Within RPBE//r2SCAN+rVV10, the reaction SiH3(g) + Cl* → SiH3Cl(g) (abstraction by a radical) at a surface Si atom on Cl-covered Si(111) (1.15 nm² cell) (remark: r2SCAN+rVV10 missed its lab check on barriers; a barrierless path may exist) is found to have an Ea (from the adsorbed state) of 0.15 eV, an E(TS) − E(separated reactants) of 0.20 eV, a reverse barrier height measured from the adsorbed product state of 0.87 eV and an overall energy barrier including desorption (largest rise from any state to a subsequent one) of 0.20 eV.

The reaction Mo(NtBu)2(NMe2)* + H2 → MoH(NtBu)2* + HNMe2 on amorphous Si3N4 with 4.3 NH2 and 4.3 NH per nm², carrying the product of N-H* + Mo(NtBu)2(NMe2)2 → N-Mo(NtBu)2(NMe2)* + HNMe2 (2.33 nm² cell) was studied in r2SCAN+rVV10 (remark: not checked against measurements; its edge-sharing tetrahedra may be unusually reactive; one patch of a glass that a learned potential made; the adsorbed and transition states count from slightly different forms of the surface; the reference surface relaxed to a lower form; the slab has a lower form), where its Ea from the adsorbed state equals 1.33 eV.

Within r2SCAN+rVV10, the reaction O-H* + Mo(C6H6)2 → O-Mo(C6H6)(C6H6·H)* at a full inhibitor layer of acetic acid (bound by AcOH + OH* → C2H3O2* + H2O; 3.4 per nm²), less one molecule per cell, on amorphous SiO2 with 4.1 OH per nm² (1.45 nm² cell) (remark: not checked against measurements; an unconfirmed saddle; one patch of a glass that a learned potential made; the slab has a lower form) is found to have an Ea from the adsorbed state of 1.75 eV.

Within HSE06-D3(BJ)//r2SCAN+rVV10, the reaction O-H* + HfCp(OMe)3 → O-Hf(OMe)3* + CpH (HfCp(OMe)3 = (cyclopentadienyl)trimethoxohafnium) on a-Ta2O5 (4.7 OH/nm²) (1.27 nm² cell) (remark: r2SCAN+rVV10 missed its lab check on barriers; includes a rearrangement of the surface; one patch of a glass that a learned potential made; the slab has a lower form) is found to have an Ea from the adsorbed state of 1.16 eV.

Within optB88-vdW//r2SCAN+rVV10, the reaction Ru(tmm)(CO)3 → Ru(tmm)(CO)2* + CO* (and then CO leaves to the gas; Ru(tmm)(CO)3 = tricarbonyl(trimethylenemethane)ruthenium) on Ru(0001) surface covered by disordered RuO2 with 3.8 OH/nm² (Ru native-oxide model) (1.57 nm² cell) (remark: r2SCAN+rVV10 missed its lab check on barriers; includes a change of the surface's moments; its electronic state is in doubt; one patch of a glass that a learned potential made; the adsorbed molecule has a nearly broken bond) is found to have an Ea from the adsorbed state of 1.01 eV.

The etch step CF4(g) → CF3 (on 3 Mo) + F (on 3 Mo) (CF4 breaking its C-F bond) on (110)-oriented molybdenum with a clean surface (1.12 nm² cell) was studied in r2SCAN+rVV10 (remark: not checked against measurements), where its intrinsic activation energy (relative to the adsorbed reactant) equals 1.17 eV, its energy of the TS referenced to the separated reactants equals 0.96 eV, its activation barrier in the reverse direction equals 3.14 eV and its overall energy barrier (largest energy rise from any state to any later state) equals 1.17 eV.

The reaction Hf-N + H2O → Hf-OH + H-N of one molecule with one Hf-N bond in Hf2Si2O5N2 in the amorphous state (at the bond with the lowest transition state found) was studied in rev-vdW-DF2 on r2SCAN+rVV10 geometries (remark: barely checked against measurements; a learned potential made the glass; probably about 0.2 eV too low, to judge by coupled cluster on molecules; the search is unsure in glasses with a metal; the attacked bond doesn't fully break; includes the molecule's move from another atom, where it may react more easily), where its ETS − E(lowest state of the molecule beside the bond) equals 0.12 eV.

Within r2SCAN+rVV10, the reaction [C2H2O2]H* + RuO4 → [C2H2O2]ORuO2(OH)* at a full inhibitor layer of acetic acid (bound by AcOH → C2H3O2* + ½ H2; 7.6 per nm²) on clean (0001) facet of Ru (1.57 nm² cell) (remark: not checked against measurements; from a constrained structure, not a true saddle; the adsorbed precursor is ionized, so this holds only at about one per cell) is found to have an Ea from the adsorbed state of 1.33 eV.

The ligand transfer F* + AlCl(CH3)2 → CH3* + AlFCl(CH3), which hands CH3 to a top Zr atom (originally bonded to 5 F and 3 O) on fluorinated (-111) facet of m-ZrO2 carrying 18.0 F per square nanometre (1.33 nm² cell) was studied in RPBE//r2SCAN+rVV10 (remark: r2SCAN+rVV10 missed its lab check on barriers; a higher saddle may lie on the way; a lower path may exist; the barrier may be largely the molecule's release from another site; the starting site has a lower form; the surface is metastable, as it has a lower form), where its intrinsic activation energy (relative to the adsorbed reactant) equals 1.22 eV, its energy of the TS referenced to the separated reactants equals 1.18 eV, its activation energy of the reverse reaction, measured from the adsorbed products equals 0.83 eV and its overall barrier including desorption (largest rise from any state to a later one) equals 1.22 eV.

Within r2SCAN+rVV10, the reaction [C4H10O3Si]H* + MoCl5 → [C4H10O3Si]MoCl4* + HCl at a full inhibitor layer of butyltrihydroxysilane (bound by Si(nBu)(OH)3 → SiC4H11O3* + ½ H2; 5.4 per nm²), less one molecule per cell, on clean (110) facet of W (1.48 nm² cell) (remark: not checked against measurements; an unconfirmed saddle; the adsorbed precursor is ionized, so this holds only at about one per cell; the reference layer relaxed to a lower form) is found to have an Ea from the adsorbed state of 1.07 eV.

The reaction O-H* + AlMe2(OiPr) → O-AlMe(OiPr)* + CH4 (AlMe2(OiPr) = isopropoxodimethylaluminium) on amorphous HfO2 with 6.7 OH per nm² (1.19 nm² cell) was studied in HSE06-D3(BJ)//r2SCAN+rVV10 (remark: r2SCAN+rVV10 missed its lab check on barriers; includes a rearrangement of the surface; one patch of a glass that a learned potential made), where its Ea from the adsorbed state equals 1.08 eV.

Within ωB97M-V//r2SCAN+rVV10, the ligand transfer O* + SO2Cl2 → O-SO2Cl* + Cl*, which hands Cl to a top Mo atom (originally bonded to 6 O) on clean (010) facet of α-MoO3 (1.29 nm² cell) (remark: not checked against measurements; a lower path may exist; the slab may be too thin) is found to have an intrinsic activation energy (relative to the adsorbed reactant) of 2.94 eV, an energy of the TS referenced to the separated reactants of 2.53 eV, an activation barrier in the reverse direction of 1.95 eV and an overall energy barrier (largest energy rise from any state to any later state) of 2.94 eV.

Within rev-vdW-DF2//r2SCAN+rVV10, the reaction H* + H* → H2(g) (recombinative desorption) at an adatom and the nearest rest atom (Si-H and Ge-H) on otherwise clean Si(111)-(2×2) with adatoms (1.54 nm² cell) (remark: r2SCAN+rVV10 missed its lab check on barriers) is found to have a reaction barrier of 1.81 eV and a reverse reaction barrier relative to the adsorbed product state of 0.94 eV.

Within RPBE//r2SCAN+rVV10, the ligand transfer F* + CCl4 → Cl* + CFCl3, which hands Cl to a top Zn atom (originally bonded to 4 F and 1 O) on fluorinated w-ZnO(10-10) (11.9 F/nm²) (1.34 nm² cell) (remark: r2SCAN+rVV10 missed its lab check on barriers; a higher saddle may lie on the way; the surface is metastable, as it has a lower form) is found to have an intrinsic activation energy (relative to the adsorbed reactant) of 1.09 eV, an energy of the TS referenced to the separated reactants of 1.54 eV and a reverse barrier height referenced to an intermediate of 0.55 eV.

The etch step CHF3(g) → CF2 (near the surface, with no covalent bond to it) + F (on 1 Sn) + H (on 1 O) (CHF3 breaking its C-F bond) on clean rutile SnO2(110) surface (1.29 nm² cell) was studied in rev-vdW-DF2//r2SCAN+rVV10 (remark: not checked against measurements; sensitive to the slab's thickness), where its energy barrier from the adsorbed reactants to the transition state equals 0.71 eV, its ΔE‡ measured from the separated reactants equals 0.15 eV and its overall activation energy (maximum energy increase from any state to any subsequent state) equals 0.71 eV.

Within rev-vdW-DF2//r2SCAN+rVV10, the ligand transfer O* + CCl4 → O-CCl3* + Cl*, which hands Cl to a top Al atom (originally bonded to 3 O) on bare a-Al2O3 (1.11 nm² cell) (remark: not checked against measurements; one patch of a glass that a learned potential made) is found to have an intrinsic activation energy (relative to the adsorbed reactant) of 0.46 eV, an energy of the TS referenced to the separated reactants of -0.12 eV, an activation barrier in the reverse direction of 2.07 eV and an overall energy barrier (largest energy rise from any state to any later state) of 0.46 eV.

Within r2SCAN+rVV10, the reaction N-H* + Hf(NMe2)4 → N-Hf(NMe2)3* + HNMe2 (Hf(NMe2)4 = tetrakis(dimethylamido)hafnium) on NH-functionalized TiN(111) with all sites of the next N plane taken by NH (0.93 nm² cell) (remark: this method missed its lab check on barriers; crowded by its periodic images) is found to have an Ea from the adsorbed state of 0.70 eV and a transition-state energy referenced to the reactants at infinite separation of -0.24 eV.

The reaction SnH4(g) + H* → SnH3* + H2(g) (exchange with a surface group; the two bonds swap partners) at a surface Ge atom on hydrogen-terminated Ge(110) surface (1.36 nm² cell) was studied in ωB97M-V//r2SCAN+rVV10 with a CCSD(T) cluster correction (remark: not checked against measurements), where its activation barrier from the adsorbed state equals 2.19 eV, its apparent barrier referenced to separated reactants equals 1.97 eV and its overall energy barrier including desorption (largest rise from any state to a later one) equals 2.19 eV.

The etch step *Al + *NH2 + HF(g) + H2O(g) → *Al-F + H2O(g) + NH3(g) (HF turning NH2 into NH3, with H2O as the proton's relay) on AlN(10-10), with one NH2 on each top Al and one H on each top N (0.93 nm² cell) was studied in r2SCAN+rVV10 (remark: not checked against measurements), where its activation barrier (from an intermediate) equals 0.32 eV, its ΔE‡ measured from the separated reactants equals -1.33 eV and its activation energy of the reverse reaction starting from the adsorbed products equals 0.31 eV.

Within rev-vdW-DF2//r2SCAN+rVV10, the etch step *CuF + *F → CuF2(g) (the Cu is an adatom, and takes F from the terrace) on Cu(100) whose terrace holds 1.0 F atoms per nm² (1.01 nm² cell) (remark: not checked against measurements; a higher saddle may lie on the way) is found to have an activation energy Ea of 0.21 eV and an activation energy of the reverse reaction, measured from the adsorbed products of 0.39 eV.

Within r2SCAN+rVV10, the reaction Si2H6(g) → SiH3* + SiH3* (dissociative adsorption) at the two atoms of one dimer (bare Si and bare Si) on otherwise H-covered Si(001)-2×1, with one Sb atom just under the site (2.36 nm² cell) (remark: this method missed its lab check on barriers; a lower path may exist) is found to have an activation barrier from the adsorbed state of 1.40 eV, an apparent barrier referenced to separated reactants of 0.99 eV, a ΔE‡_rev of 2.70 eV and an overall activation energy, largest rise from any state to a later one of 1.40 eV.

The reaction SiMe2(NMe2)2 → SiMe2(NMe2)* + NMe2* (SiMe2(NMe2)2 = bis(dimethylamino)dimethylsilane) on a-TiO2 (4.1 OH/nm²) (1.46 nm² cell) was studied in optB88-vdW//r2SCAN+rVV10 (remark: r2SCAN+rVV10 missed its lab check on barriers; a lower path may exist; one patch of a glass that a learned potential made), where its Ea from the adsorbed state equals 1.02 eV and its transition-state energy referenced to the reactants at infinite separation equals -0.40 eV.

The etch step *TiI2 + *I → TiI3(g) (the Ti is an adatom, and takes I from the terrace) on Ti(0001) whose terrace holds 0.8 I atoms per nm² (1.19 nm² cell) was studied in rev-vdW-DF2//r2SCAN+rVV10 (remark: not checked against measurements; a higher saddle may lie on the way; its electronic state is in doubt; r2SCAN+rVV10's magnetism here may be an artefact), where its activation energy Ea equals 0.12 eV.

The reaction H* + H* → H2(g) (recombinative desorption) at the two atoms of one dimer (Si-H and Si-H) on H-covered Si0.75Ge0.25(001)-2×1, strained to the lattice of Si (−1.0%) (2.36 nm² cell) was studied in ωB97M-V//r2SCAN+rVV10 (remark: r2SCAN+rVV10 missed its lab check on barriers; one random arrangement of the alloy), where its reaction barrier equals 2.92 eV and its reverse reaction barrier relative to the adsorbed product state equals 0.65 eV.

Within RPBE//r2SCAN+rVV10, the reaction RuCp2 → C10H9Ru* + H* (dissociative adsorption) on Ir(111), with a quarter layer of O in fcc hollows (2×2) (1.02 nm² cell) (remark: r2SCAN+rVV10 missed its lab check on barriers; a higher saddle may lie on the way; the saddle covers only a later part of the step) is found to have an activation energy from the start of the reaction path of 0.06 eV, an apparent barrier referenced to separated reactants of 0.63 eV, a ΔE‡_rev of -0.04 eV and an overall activation energy, largest rise from any state to a later one of 0.68 eV.

Within HSE06-D3(BJ)//r2SCAN+rVV10, the reaction GeH4(g) → GeH3* + H* (dissociative adsorption; GeH3 goes to the Sn atom and H to the Ge atom) at the two atoms of one dimer (bare Ge and bare Sn) on clean Ge(001)-2×1 (2.56 nm² cell) (remark: r2SCAN+rVV10 missed its lab check on barriers; the saddle covers only part of the step) is found to have an activation barrier from the adsorbed state of 0.53 eV and an apparent barrier referenced to separated reactants of 0.02 eV.

Within HSE06-D3(BJ)//r2SCAN+rVV10, the reaction Al(CH3)3(g) → Al(CH3)2* + CH3* (dissociative adsorption; Al(CH3)2 goes to the P atom and CH3 to the In atom) at two bonded surface atoms (bare In and bare P) on bare InP (110) surface (1.47 nm² cell) (remark: r2SCAN+rVV10 missed its lab check on barriers) is found to have an Ea (from the adsorbed state) of 0.41 eV, an E(TS) − E(separated reactants) of -1.15 eV and a barrier ΔE‡ to the back reaction of 0.35 eV.